## Sc4PS3 [#221]
r2SCAN results
L*: 51
color coordinate a*: 23
CIELAB yellow-blue coordinate b*: 1
CIELAB chroma C*: 23